Computed values

Task: estimate the PBEsol+SOC result for Cu3Au-type MnPt3 (ε_biax = +1.6% in the (110) plane).
Answer: computed electronic band gap 0.00 eV